DFT results

r2SCAN predicts that substitutional C on the O site plus added F near the a-SiO₂/a-InGaZnO₄ heterointerface (interface model 2) (6.6 Å into the amorphous InGaZnO4 from interface 1) (remark: one site in one model; includes a wider rearrangement of the stack; an unsure charge correction; not checked against measurements) has a binding energy relative to interstitial F 7.0 Å into amorphous InGaZnO₄, bound positive, Fermi level at the amorphous InGaZnO₄ valence band edge of 0.25 eV, a binding energy (positive if bound) relative to interstitial F 7.0 Å into the amorphous InGaZnO₄, Fermi level at mid-gap of amorphous InGaZnO₄ of 0.25 eV and an energy to release F to an interstitial site 7.0 Å into amorphous InGaZnO₄, Fermi level at the CBM of amorphous InGaZnO₄ of 0.36 eV.